{"formula": "Ba2ZnF6", "sg": "No. 139", "xc": "r2SCAN+rVV10", "E_form [eV per atom]": -3.72}
{"formula": "Cu6S5", "sg": "No. 148", "xc": "r²SCAN", "E_form [eV per atom]": -0.04}
{"formula": "NaCa2YO4", "sg": "No. 47", "xc": "r2SCAN+rVV10", "E_form [eV per atom]": -3.18}
{"formula": "CaMg", "sg": "No. 221", "xc": "r²SCAN", "E_form [eV per atom]": -0.08}
{"formula": "trirutile-type magnesium tantalate", "xc": "HSE06", "E_form [eV per atom]": -2.97}
{"formula": "ScHf3Si4", "sg": "No. 6", "xc": "r2SCAN+rVV10", "E_form [eV per atom]": -0.87}
{"formula": "Na2Cr2O7", "sg": "C2/m", "xc": "r²SCAN", "E_form [eV per atom]": -1.96, "expt.": "Na2Cr2O7 (P-1): formation enthalpy -1978.6 kJ/mol (298 K)"}
{"formula": "Na3MnO4F2", "sg": "No. 5", "xc": "r2SCAN+rVV10", "E_form [eV per atom]": -2.01}
{"formula": "SrCd5", "sg": "No. 191", "xc": "r²SCAN", "E_form [eV per atom]": -0.25}
{"formula": "Cu2MoTe4", "sg": "I-42m", "xc": "r²SCAN", "E_form [eV per atom]": -0.15}
{"formula": "NaTlCl4", "sg": "No. 88", "xc": "r²SCAN", "E_form [eV per atom]": -1.28}
{"formula": "In4Sn", "sg": "No. 114", "xc": "r2SCAN+rVV10", "E_form [eV per atom]": 0.05}
{"formula": "Ba3YSb2O9", "sg": "Immm", "xc": "r²SCAN", "E_form [eV per atom]": -2.70}
{"formula": "BaZn2Al2", "sg": "I4/mmm", "xc": "r²SCAN", "E_form [eV per atom]": -0.28}
{"formula": "Li8HfO6", "sg": "R-3", "xc": "HSE06", "E_form [eV per atom]": -2.29}
{"formula": "Tl2Bi", "sg": "No. 189", "xc": "r²SCAN", "E_form [eV per atom]": 0.00}
{"formula": "PdAu2", "sg": "No. 63", "xc": "r²SCAN", "E_form [eV per atom]": -0.10}
{"formula": "Ba2Hg2InSn", "sg": "No. 187", "xc": "GGA-PBEsol", "E_form [eV per atom]": -0.56}
{"formula": "Ge4Ir6As4S9", "sg": "No. 36", "xc": "r²SCAN", "E_form [eV per atom]": -0.59}
{"formula": "Li2AuSb", "sg": "P63/mmc", "xc": "r2SCAN+rVV10", "E_form [eV per atom]": -0.55}
{"formula": "LaGeB", "sg": "No. 109", "xc": "GGA-PBEsol", "E_form [eV per atom]": -0.42}
{"formula": "Na3Sc7S12", "sg": "No. 10", "xc": "r²SCAN", "E_form [eV per atom]": -2.08}
{"formula": "NZP-type RbZr2(AsO4)3", "xc": "r²SCAN", "E_form [eV per atom]": -2.29}
{"formula": "NiCoF4", "sg": "No. 65", "xc": "r2SCAN+U", "E_form [eV per atom]": -2.33}